Task: estimate the GGA-PBE result for SnGe (I-4m2) (+3.6% uniaxial strain along [110], other dimensions held) (remark: doubtful).
Answer: strain energy Es 9.990 meV atom⁻¹

Q: What does GGA-PBE give for Pb4S3Se (R-3m) (-4.5% biaxial strain in the (0001) plane) (remark: doubtful: it includes the strain energy of another functional's geometry)?
A: The strain energy Es is 48.84 meV atom⁻¹.

Task: estimate the GFN1-xTB (tight binding) result for CoNiSi₄ (#166) (under biaxial strain of +1% in the (101̄0) plane).
Answer: strain energy Es 1.399 meV atom⁻¹ and mean biaxial stress (tension positive) 1.432 GPa

Task: estimate the PET-OMAD-S (machine-learned potential) result for C15 NbCr₂ (#227) ((001) in-plane biaxial strain of +2.4%, no out-of-plane cell relaxation).
Answer: strain energy Es 17.59 meV atom⁻¹ and mean biaxial stress (tension positive) 8.870 GPa